DFT results

compound & symmetry & method & bulk modulus K [GPa] \\
\hline
cubic MgAuGe & F-43m & r²SCAN & 83 \\
hexagonal Cu6GaGe & P-6m2 & r²SCAN & 146 \\
tetragonal TiNiIrZn & I-4m2 & r²SCAN & 210 \\
tetragonal BaRh2Sn2 & I4/mmm & r²SCAN & 66 \\
monoclinic CaUMo4O16 & P2/c & r²SCAN & 82 \\
triclinic Na3LiWO5 & P-1 & r²SCAN & 68 \\
tetragonal Mg2Rh & I4/mmm & r²SCAN & 72 \\
cubic V6RhIr & Pm-3 & r²SCAN & 245 \\